{"compound": "ordered Ta0.25Nb0.75Se2", "space_group": "P2/m, #10", "system": "uniaxial [100] strain of +0.75%", "method": "DFT-PBEsol", "lattice parameter a [angstrom]": 5.786, "lattice parameter b [angstrom]": 3.396, "lattice parameter c [angstrom]": 13.02, "mass per unit volume [g/cm³]": 7.087, "avg. NN distance r_NN [angstrom]": 2.548, "smallest first-neighbour distance of niobium [angstrom]": 2.547}
{"compound": "V3Ru2Rh3", "space_group": "Pbam", "method": "DFT-PBE", "lattice parameter a [angstrom]": 5.351, "lattice parameter b [angstrom]": 10.46, "lattice parameter c [angstrom]": 3.947}
{"compound": "NbWO4", "space_group": "P-6m2, #187", "method": "PBE+D3(BJ)", "lattice parameter a [angstrom]": 2.891, "lattice parameter c [angstrom]": 9.858, "mass per unit volume [g/cm³]": 7.927, "avg. NN distance r_NN [angstrom]": 2.058, "smallest first-neighbour distance of tungsten [angstrom]": 2.062, "distance from W to its farthest first-shell neighbor [angstrom]": 2.062}
{"compound": "FeCoPtNi", "space_group": "Pmmm, #47", "system": "(010)-plane biaxial strain: -1.6%", "method": "DFT-PBEsol", "lattice parameter a [angstrom]": 3.526, "lattice parameter b [angstrom]": 3.676, "lattice parameter c [angstrom]": 3.626, "mass per unit volume [g/cm³]": 13.02, "avg. NN distance r_NN [angstrom]": 2.529, "smallest first-neighbour distance of cobalt [angstrom]": 2.529}
{"compound": "SnSiGe2", "space_group": "R3m", "system": "+2% biaxial strain in the (0001) plane", "method": "DFT-PBE", "lattice parameter a [angstrom]": 4.259, "lattice parameter c [angstrom]": 20.37, "mass per unit volume [g/cm³]": 4.546, "avg. NN distance r_NN [angstrom]": 2.513, "smallest first-neighbour distance of silicon [angstrom]": 2.426, "distance from Si to its farthest first-shell neighbor [angstrom]": 2.561}
{"compound": "InGa2P3", "space_group": "P3m1, #156", "system": "(11-20)-plane biaxial strain: -3.6%", "method": "DFT-PBE", "lattice parameter a [angstrom]": 3.917, "lattice parameter c [angstrom]": 9.479, "mass per unit volume [g/cm³]": 4.448, "avg. NN distance r_NN [angstrom]": 2.357, "smallest first-neighbour distance of gallium [angstrom]": 2.322, "distance from Ga to its farthest first-shell neighbor [angstrom]": 2.417}
{"compound": "AlSb", "space_group": "Pmmn", "method": "DFT-PBE", "lattice parameter a [angstrom]": 4.052, "lattice parameter b [angstrom]": 5.683, "lattice parameter c [angstrom]": 4.135, "mass per unit volume [g/cm³]": 5.189, "avg. NN distance r_NN [angstrom]": 2.872, "smallest first-neighbour distance of aluminum [angstrom]": 2.872, "experimental value": "AlSb (cubic, F-43m): density = 4.26 g/cm³ (298 K)"}
{"compound": "TiWN", "space_group": "P3m1, #156", "system": "uniaxial [0001] strain of -3%", "method": "DFT-PBE", "lattice parameter a [angstrom]": 3.035, "lattice parameter c [angstrom]": 4.566, "mass per unit volume [g/cm³]": 11.21, "avg. NN distance r_NN [angstrom]": 2.088, "smallest first-neighbour distance of titanium [angstrom]": 2.071, "distance from Ti to its farthest first-shell neighbor [angstrom]": 2.071}
{"compound": "Y3C2Br", "space_group": "P-3m1, #164", "system": "(0001)-plane biaxial strain: +0.75%", "method": "DFT (LDA)", "lattice parameter a [angstrom]": 3.644, "lattice parameter c [angstrom]": 9.744, "mass per unit volume [g/cm³]": 5.493, "avg. NN distance r_NN [angstrom]": 2.528, "smallest first-neighbour distance of bromine [angstrom]": 3.055, "distance from Br to its farthest first-shell neighbor [angstrom]": 3.055}
{"compound": "MgCd2O3", "space_group": "P-3m1, #164", "system": "(0001)-plane biaxial strain: -2%", "method": "DFT-PBE", "lattice parameter a [angstrom]": 3.178, "lattice parameter c [angstrom]": 8.237, "mass per unit volume [g/cm³]": 6.851, "avg. NN distance r_NN [angstrom]": 2.256, "smallest first-neighbour distance of cadmium [angstrom]": 2.347, "distance from Cd to its farthest first-shell neighbor [angstrom]": 2.374}
{"compound": "NaNiSbO4", "space_group": "Imma, #74", "method": "PBE+U", "lattice parameter a [angstrom]": 6.307, "lattice parameter b [angstrom]": 6.326, "lattice parameter c [angstrom]": 8.956}
{"compound": "HfZrMo2N4", "space_group": "Pmm2", "system": "+1% biaxial strain in the (001) plane", "method": "DFT (r2SCAN)", "lattice parameter a [angstrom]": 3.027, "lattice parameter b [angstrom]": 5.622, "lattice parameter c [angstrom]": 5.174, "mass per unit volume [g/cm³]": 9.765, "avg. NN distance r_NN [angstrom]": 2.216, "smallest first-neighbour distance of nitrogen [angstrom]": 2.199}
{"compound": "V9GaGeSi", "space_group": "Pmm2, #25", "method": "DFT-PBE", "lattice parameter a [angstrom]": 4.742, "lattice parameter b [angstrom]": 4.757, "lattice parameter c [angstrom]": 14.28}
{"compound": "Ba4Cr6MoO16", "space_group": "Fmm2", "method": "PBE+U", "lattice parameter a [angstrom]": 14.21, "lattice parameter b [angstrom]": 14.24, "lattice parameter c [angstrom]": 10.41}
{"compound": "PdNi3Ge4", "space_group": "Pm", "system": "at 15 GPa", "method": "DFT-PBEsol", "lattice parameter a [angstrom]": 5.303, "lattice parameter b [angstrom]": 3.375, "lattice parameter c [angstrom]": 5.690, "mass per unit volume [g/cm³]": 9.342, "avg. NN distance r_NN [angstrom]": 2.315, "smallest first-neighbour distance of nickel [angstrom]": 2.251}
{"compound": "TaW3", "space_group": "Fm-3m, #225", "method": "DFT-PBEsol", "lattice parameter a [angstrom]": 6.355, "mass per unit volume [g/cm³]": 18.96, "avg. NN distance r_NN [angstrom]": 2.752}